low-density amorphous InGaZnO4 (4.75 g/cm³), In atom (neighbours O at 2.07, 2.09, 2.17, 2.18 and 2.28 Å; nearest metal Ga at 3.01 Å; 4.96 Å from the defect) at an O vacancy (charge +1; the missing O was bonded to 2 Ga and 1 Zn; nearest metals Ga at 1.7 Å, Ga at 1.9 Å, Zn at 2.3 Å, Ga at 3.6 Å and In at 3.8 Å) by HSE06 on r2SCAN geometries (remark: a learned potential made the glass; this form is never the stable one in HSE06) -> net s spin on the atom (in its PAW sphere) 0.004 electrons, net p spin on the atom (in its PAW sphere) 0.001 electrons, net d spin on the atom (in its PAW sphere) 0.000 electrons